PBEsol + Landauer transport predicts that bcc Mo Σ23 asymmetric GB (40.5°, (5 $\bar{1}$4 3)/($\bar{5}$ $\bar{1}$3 6)) with an interstitial O atom (site ranked 8 of 86 from the most stable by a learned potential, 0.66 solute atoms per nm²) (remark: the same calculation in r2SCAN missed its lab check on pure metals' clean boundaries) has an increase in resistance-area product over the clean boundary of 0.090 fΩ m², a specific resistance (resistance × area) of 0.982 fΩ m², a R̄ (incident from (5 $\bar{1}$4 3) grain) of 55.5 %, a R̄ (incident from ($\bar{5}$ $\bar{1}$3 6) grain) of 55.0 % and an area-normalised Landauer conductance, G/A of 0.5625 ×10¹⁵ S/m².
PBEsol + Landauer transport gives S-decorated Σ5 (310)[001] symmetric tilt GB in face-centred cubic Cu (substituting for Cu, 4.95 solute atoms per nm²) (remark: the same calculation in r2SCAN missed its lab check on pure metals' clean boundaries; the solute changed the boundary's structure) an increase in resistance-area product over the clean boundary of 0.466 fΩ m², a specific resistance (resistance × area) of 0.617 fΩ m², an average electron reflection coefficient of 41.5 % and an area-normalised Landauer conductance, G/A of 0.6717 ×10¹⁵ S/m².
LAK + Landauer transport predicts that interstitial C at the asymmetric 53° GB in hexagonal close-packed Ru with boundary planes (12 -10 -2 3)/(-4 -6 10 13) (site ranked 3 of 123 from the most stable by a learned potential, 0.77 solute atoms per nm²) (remark: the same calculation in r2SCAN missed its lab check on pure metals' clean boundaries) has an increase in resistance-area product over the clean boundary of -0.008 fΩ m², a specific resistance (resistance × area) of 0.787 fΩ m², a mean reflection probability, electrons incident from (12 -10 -2 3) grain of 51.9 %, a mean reflection probability, electrons incident from (-4 -6 10 13) grain of 59.2 % and an area-normalised Landauer conductance, G/A of 0.7059 ×10¹⁵ S/m².